Q: What does DFT-HSE06 give for Rb2Se2Zn (space group Ibam)?
A: The Γ-point frequency of the computational cell's topmost phonon branch is 215.1 cm-1.